crystal; symmetry; system; theory; remark; result
Ta2W2Mo (010) surface; Cm, No. 8; t_film = 4.5 Å; LDA+SOC; -; density of states within about 0.2 eV of the Fermi level 1.159 states/eV per atom
AuCu2Sn3 (110) surface; C2/m, No. 12; t_film = 8.2 Å; LDA; -; density of states within about 0.2 eV of the Fermi level 0.462 states/eV per atom
W2Ta; P-3m1; -; r²SCAN; -; "density of states within about 0.2 eV of the Fermi level 0.435 states/eV per atom; mean Fermi velocity 7.262 10⁵ m/s"
TaW (010) surface; Cmmm, No. 65; t_film = 11.6 Å; RPBE; -; density of states within about 0.2 eV of the Fermi level 0.812 states/eV per atom
Ni2Cu5; C2/m; (100) surface, 4.1 Å film; vdW-DF-C09; -; density of states within about 0.2 eV of the Fermi level 0.867 states/eV per atom
alpha-NiS (10-10) surface; P6_3/mmc, No. 194; t_film = 11.8 Å; PBEsol; -; density of states within about 0.2 eV of the Fermi level 0.678 states/eV per atom
Co2NiSi6; I4/mmm, No. 139; -; PBE; -; density of states within about 0.2 eV of the Fermi level 0.254 states/eV per atom
LiCo2GaO4; C2/m, No. 12; -; r2SCAN+rVV10; doubtful; density of states within about 0.2 eV of the Fermi level 0.051 states/eV per atom
hcp Hf (10-10) surface; -; t_film = 16.4 Å; r²SCAN; -; density of states within about 0.2 eV of the Fermi level 1.006 states/eV per atom
Ni3In2Bi2 (110) surface; C2/m, No. 12; t_film = 11.9 Å; PBE; -; density of states within about 0.2 eV of the Fermi level 0.576 states/eV per atom
TaGe2; -; (0001) film, about 9 Å thick, with W for the outermost Ta; PBEsol; doubtful: the average over energy may be far from the value at the Fermi level itself, and can even change the other way; density of states within about 0.2 eV of the Fermi level 0.605 states/eV per atom
TiPdSi2 (010) surface; P2_1/m, No. 11; t_film = 7.1 Å; PBEsol; -; density of states within about 0.2 eV of the Fermi level 0.650 states/eV per atom
Fe2CoNi; P4/mmm; (110) surface, 8.1 Å film; PBE; -; "density of states within about 0.2 eV of the Fermi level 0.798 states/eV per atom; spin polarisation near the Fermi level -61.71 %; largest spin moment on one atom 2.895 μB"
PdTaNbSe6; Cm; -; rVV10; -; density of states within about 0.2 eV of the Fermi level 0.166 states/eV per atom
Nb2CN; Imm2; (100) surface, 4.5 Å film; PBE; -; density of states within about 0.2 eV of the Fermi level 0.753 states/eV per atom
ZrSi2-type HfSi2 (001) surface; -; t_film = 3.6 Å; PBEsol; doubtful; density of states within about 0.2 eV of the Fermi level 0.618 states/eV per atom
HfTiSi4 (110) surface; F222, No. 22; t_film = 6.3 Å; PBEsol; -; density of states within about 0.2 eV of the Fermi level 0.532 states/eV per atom
CoNi2Si6 (001) surface; Immm, No. 71; t_film = 11.4 Å; PBE; -; density of states within about 0.2 eV of the Fermi level 0.214 states/eV per atom
ZrTe2; P-3m1, No. 164; two-dimensional (2D) nanosheet, number of layers: 1; LDA; -; density of states within about 0.2 eV of the Fermi level 0.344 states/eV per atom
NbSiC2 (10-10) surface; P6_3mc, No. 186; t_film = 11.0 Å; PBEsol; -; density of states within about 0.2 eV of the Fermi level 0.273 states/eV per atom
B20 NiSi (001) surface; P2_13, No. 198; t_film = 8.9 Å; PBEsol; -; density of states within about 0.2 eV of the Fermi level 0.310 states/eV per atom
MoGe2; Pnma; (001) surface, 4.3 Å film; PBEsol; -; density of states within about 0.2 eV of the Fermi level 0.812 states/eV per atom
TiNbCN (11-20) surface; R3m, No. 160; t_film = 6.1 Å; PBEsol; -; density of states within about 0.2 eV of the Fermi level 0.428 states/eV per atom
ZrLiSiAs (100) surface; P4/nmm, No. 129; t_film = 7.3 Å; PBEsol; -; density of states within about 0.2 eV of the Fermi level 0.477 states/eV per atom
W2MoSi6 (010) surface; Immm, No. 71; t_film = 7.9 Å; WC; -; density of states within about 0.2 eV of the Fermi level 0.547 states/eV per atom
PtNiGeSi (010) surface; Pmc2_1, No. 26; t_film = 11.8 Å; PBE; -; density of states within about 0.2 eV of the Fermi level 0.470 states/eV per atom
AuCu3-type ScIn3 (111) surface; -; t_film = 7.7 Å; PBEsol; doubtful; density of states within about 0.2 eV of the Fermi level 0.675 states/eV per atom
CoAl; -; thin (100)-oriented layer, ~8 Å thick, indexed on the ordered crystal's axes; PBE; -; "density of states within about 0.2 eV of the Fermi level 0.996 states/eV per atom; spin polarisation near the Fermi level -33.92 %; largest spin moment on one atom 1.122 μB"
AuAlTe2 (11-20) surface; R3m, No. 160; t_film = 6.7 Å; revPBE+D3(BJ); -; density of states within about 0.2 eV of the Fermi level 0.279 states/eV per atom
Mg3RuC4 (100) surface; Immm, No. 71; t_film = 6.8 Å; PBEsol; -; density of states within about 0.2 eV of the Fermi level 0.400 states/eV per atom
TiSnSSe3; Pm, No. 6; two-dimensional (2D) nanosheet, N = 2 layers; r2SCAN+rVV10; -; density of states within about 0.2 eV of the Fermi level 0.181 states/eV per atom
NiCuAl (110) surface; I4mm, No. 107; t_film = 12.3 Å; r²SCAN; -; density of states within about 0.2 eV of the Fermi level 0.422 states/eV per atom